crystal & symmetry & system & theory & result \\
\hline
monoclinic HgZn₂Se₂Te & Cm & - & QSGW & calculated smallest direct gap 1.788 eV \\
cubic niobium cobalt silicide NbCoSi & F4̄3m & on the lattice of MoCoSi & DFT-LDA & calculated smallest direct gap 1.035 eV \\
Mo2OsTe4 & P-1 & - & HSE06 hybrid DFT & calculated band gap 0.78 eV \\
SnGe3S4 & Pmmm & at 1 GPa & r2SCAN meta-GGA & density of states within about 0.2 eV of the Fermi level 0.026 states/eV per atom \\